Calculated properties

crystal & symmetry & method & result \\
\hline
La6Ir3Au & #11 & r2SCAN & La 5d orbital occupancy per atom 2.1; EF-referenced center of mass of the occupied La 5d partial DOS -2.27 eV; La 4f orbital occupancy per atom 0.2; EF-referenced center of mass of the occupied La 4f partial DOS -2.32 eV; Ir 5d orbital occupancy per atom 8.0; EF-referenced center of mass of the occupied Ir 5d partial DOS -2.73 eV \\
ScIn3S6 & #146 & r2SCAN & Sc 3d orbital occupancy per atom 1.5; In 5s orbital occupancy per atom 0.9; DOS-weighted average of E − E_VBM over occupied In 5s states -5.80 eV; In 5p orbital occupancy per atom 1.5; S 3p orbital occupancy per atom 4.7; DOS-weighted average of E − E_VBM over occupied S 3p states -1.92 eV \\
Y3Mg2Au3Sn & #38 & r2SCAN & Sn 5p orbital occupancy per atom 3.5; EF-referenced center of mass of the occupied Sn 5p partial DOS -2.56 eV \\
Cs2RbTl3I6 & #12 & r2SCAN+rVV10 & Tl 6p orbital occupancy per atom 0.9; I 5p orbital occupancy per atom 5.5; DOS-weighted average of E − E_VBM over occupied I 5p states -0.97 eV \\
LaAgIn & #44 & r2SCAN & La 5d orbital occupancy per atom 2.1; EF-referenced center of mass of the occupied La 5d partial DOS -2.08 eV; La 4f orbital occupancy per atom 0.2; EF-referenced center of mass of the occupied La 4f partial DOS -1.33 eV; Ag 4d orbital occupancy per atom 9.7; EF-referenced center of mass of the occupied Ag 4d partial DOS -5.07 eV \\
La2ZnO4 & #12 & r2SCAN & La 5d orbital occupancy per atom 1.2; DOS-weighted average of E − E_VBM over occupied La 5d states -1.98 eV; La 4f orbital occupancy per atom 0.2; DOS-weighted average of E − E_VBM over occupied La 4f states -1.05 eV; Zn 3d orbital occupancy per atom 9.9; DOS-weighted average of E − E_VBM over occupied Zn 3d states -5.11 eV \\
Bi2Co2O7 & #227 & r2SCAN+U & O 2p orbital occupancy per atom 4.9; EF-referenced center of mass of the occupied O 2p partial DOS -3.51 eV \\
Zr8FeGa2 & #12 & r2SCAN & Zr 4d orbital occupancy per atom 3.1; EF-referenced center of mass of the occupied Zr 4d partial DOS -1.56 eV; Fe 3d orbital occupancy per atom 7.0; EF-referenced center of mass of the occupied Fe 3d partial DOS -1.96 eV; Ga 4s orbital occupancy per atom 1.2; EF-referenced center of mass of the occupied Ga 4s partial DOS -6.68 eV \\